We ran MACE-MPA-0 (machine-learned potential) on the (11-20) surface of trigonal RbTlZn2Sb2 (space group P-3m1) (9.0 Å thick layer) and found that its surface energy is 0.38 J/m2.